{"formula": "amorphous SiO2 with 4.1 OH per nm²", "case": "MoCl5 adsorbed on a full inhibitor layer of butyltrihydroxysilane (bound by Si(nBu)(OH)3 + H* → SiC4H11O2* + H2O; 2.8 per nm²), less one molecule per cell,, 1.45 nm² cell", "xc": "transition-state theory on HSE06-D3(BJ)//r²SCAN+rVV10", "remark": "not checked against measurements; one patch of a glass that a learned potential made; the slab has a lower form; with estimated vibrations", "Arrhenius Ea for molecular desorption at 400 °C [eV]": 1.42, "log10[k_des,mol (s⁻¹)] at 250 °C": 5.0, "log10[k_des,mol (s⁻¹)] at 400 °C": 8.0, "log10[k_des,mol (s⁻¹)] at 550 °C": 10.0}
{"formula": "amorphous Si3N4 with surface densities of 4.3 NH2 and 4.3 NH per nm²", "case": "MoCl5 adsorbed on a full inhibitor layer of hexafluoroacetylacetone (enol) (bound by Hhfac + NH2* → C5HO2F6* + NH3; 1.7 per nm²), less one molecule per cell,, lateral cell area: 1.16 nm²", "xc": "transition-state theory on HSE06-D3(BJ)//r²SCAN+rVV10", "remark": "not checked against measurements; one patch of a glass that a learned potential made; the slab has a lower form; with estimated vibrations", "Arrhenius Ea for molecular desorption at 400 °C [eV]": 1.46, "log10[k_des,mol (s⁻¹)] at 250 °C": 3.9, "log10[k_des,mol (s⁻¹)] at 400 °C": 7.1, "log10[k_des,mol (s⁻¹)] at 550 °C": 9.0}
{"formula": "TiN (100), bare", "case": "MoCl5 adsorbed on a full inhibitor layer of methanethiol (bound by MeSH → CH3S* + ½ H2; 6.2 per nm²), less one molecule per cell,, lateral cell area: 1.78 nm²", "xc": "transition-state theory on optB88-vdW//r²SCAN+rVV10", "remark": "not checked against measurements; it binds more strongly between the inhibitors; its electronic state is in doubt; the adsorbed precursor is ionized, so this holds only at about one per cell; with estimated vibrations", "Arrhenius Ea for molecular desorption at 400 °C [eV]": 1.21, "log10[k_des,mol (s⁻¹)] at 250 °C": 5.1, "log10[k_des,mol (s⁻¹)] at 400 °C": 7.8, "log10[k_des,mol (s⁻¹)] at 550 °C": 9.4}
{"formula": "clean (111) surface of copper", "case": "MoCl5 adsorbed on a full inhibitor layer of 3-hexyne (bound by hexyne → C6H9* + ½ H2; 2.7 per nm²), lateral cell area: 1.48 nm²", "xc": "transition-state theory on rev-vdW-DF2//r²SCAN+rVV10", "remark": "not checked against measurements; with estimated vibrations", "Arrhenius Ea for molecular desorption at 400 °C [eV]": 1.43, "log10[k_des,mol (s⁻¹)] at 250 °C": 3.9, "log10[k_des,mol (s⁻¹)] at 400 °C": 7.0, "log10[k_des,mol (s⁻¹)] at 550 °C": 8.9}
{"formula": "amorphous Si2N2O with 1.7 NH2, 3.4 OH and 3.4 NH per nm²", "case": "MoOCl4 adsorbed, 1.18 nm² cell", "xc": "transition-state theory on r²SCAN+rVV10", "remark": "not checked against measurements; one patch of a glass that a learned potential made; the slab has a lower form", "Arrhenius Ea for molecular desorption at 250 °C [eV]": 1.02, "log10(A_des / s⁻¹) for molecular desorption at 250 °C": 17.1, "log10[k_des,mol (s⁻¹)] at 150 °C": 4.9, "log10[k_des,mol (s⁻¹)] at 250 °C": 7.3, "log10[k_des,mol (s⁻¹)] at 350 °C": 8.9, "log10[k_des,mol (s⁻¹)] at 450 °C": 10.0}
{"formula": "clean (110) surface of molybdenum", "case": "octylphosphonic acid adsorbed, lateral cell area: 1.54 nm²", "xc": "transition-state theory on r²SCAN+rVV10", "remark": "crowded by its periodic images", "Arrhenius Ea for molecular desorption at 250 °C [eV]": 2.54, "log10(A_des / s⁻¹) for molecular desorption at 250 °C": 20.6, "log10[k_des,mol (s⁻¹)] at 150 °C": -9.6, "log10[k_des,mol (s⁻¹)] at 250 °C": -3.8, "log10[k_des,mol (s⁻¹)] at 350 °C": 0.1, "log10[k_des,mol (s⁻¹)] at 450 °C": 2.9}
{"formula": "bare WC(0001), ending in W", "case": "H2 adsorbed, lateral cell area: 0.88 nm²", "xc": "transition-state theory on rev-vdW-DF2//r²SCAN+rVV10", "remark": "not checked against measurements", "Arrhenius Ea for molecular desorption at 250 °C [eV]": 0.37, "log10[k_des,mol (s⁻¹)] at 150 °C": 10.1, "log10[k_des,mol (s⁻¹)] at 250 °C": 11.0, "log10[k_des,mol (s⁻¹)] at 350 °C": 11.5, "log10[k_des,mol (s⁻¹)] at 450 °C": 11.9}
{"formula": "clean (0001) surface of ruthenium", "case": "tricarbonyl(trimethylenemethane)ruthenium adsorbed on a full inhibitor layer of butylamine (bound by BuNH2 → C4H10N* + ½ H2; 2.5 per nm²), lateral cell area: 1.57 nm²", "xc": "transition-state theory on optB88-vdW//r²SCAN+rVV10", "remark": "not checked against measurements; it binds more strongly between the inhibitors; with estimated vibrations", "Arrhenius Ea for molecular desorption at 250 °C [eV]": 0.69, "log10[k_des,mol (s⁻¹)] at 150 °C": 9.3, "log10[k_des,mol (s⁻¹)] at 250 °C": 10.9, "log10[k_des,mol (s⁻¹)] at 350 °C": 11.9}
{"formula": "buckled-dimer p(2×2) phase of the clean Si0.5Ge0.5 (100) face", "case": "PCl3 adsorbed, lateral cell area: 1.22 nm²", "xc": "transition-state theory on rev-vdW-DF2//r²SCAN+rVV10", "remark": "not checked against measurements; one random arrangement of the alloy", "Arrhenius Ea for molecular desorption at 250 °C [eV]": 0.75, "log10[k_des,mol (s⁻¹)] at 150 °C": 7.9, "log10[k_des,mol (s⁻¹)] at 250 °C": 9.6, "log10[k_des,mol (s⁻¹)] at 350 °C": 10.8, "log10[k_des,mol (s⁻¹)] at 450 °C": 11.6}
{"formula": "non-crystalline Al2O3 with 7.2 surface OH groups per square nanometer", "case": "MoCl5 adsorbed on a full inhibitor layer of methanethiol (bound by MeSH + OH* → CH3S* + H2O; 4.5 per nm²), less one molecule per cell,, lateral cell area: 1.11 nm²", "xc": "transition-state theory on optB88-vdW//r²SCAN+rVV10", "remark": "not checked against measurements; one patch of a glass that a learned potential made; the slab has a lower form; with estimated vibrations", "Arrhenius Ea for molecular desorption at 400 °C [eV]": 1.66, "log10[k_des,mol (s⁻¹)] at 250 °C": 3.5, "log10[k_des,mol (s⁻¹)] at 400 °C": 7.0, "log10[k_des,mol (s⁻¹)] at 550 °C": 9.3}
{"formula": "bare W(110)", "case": "1-hexene adsorbed, 1.13 nm² cell", "xc": "transition-state theory on rev-vdW-DF2//r²SCAN+rVV10", "remark": "this method missed its lab check on desorption", "Arrhenius Ea for molecular desorption at 250 °C [eV]": 2.15, "log10[k_des,mol (s⁻¹)] at 150 °C": -6.4, "log10[k_des,mol (s⁻¹)] at 250 °C": -1.5, "log10[k_des,mol (s⁻¹)] at 350 °C": 1.8, "log10[k_des,mol (s⁻¹)] at 450 °C": 4.2}
{"formula": "clean (0001) surface of cobalt", "case": "tetrakis(dimethylamido)hafnium adsorbed on a full inhibitor layer of bis(dimethylamino)dimethylsilane (bound by SiMe2(NMe2)2 → SiC6H17N2* + ½ H2; 0.7 per nm²), lateral cell area: 1.47 nm²", "xc": "transition-state theory on rev-vdW-DF2//r²SCAN+rVV10", "remark": "not checked against measurements; the inhibitors move aside, over an unknown barrier; with estimated vibrations", "Arrhenius Ea for molecular desorption at 250 °C [eV]": 1.50, "log10[k_des,mol (s⁻¹)] at 150 °C": 4.4, "log10[k_des,mol (s⁻¹)] at 250 °C": 7.8, "log10[k_des,mol (s⁻¹)] at 350 °C": 10.1}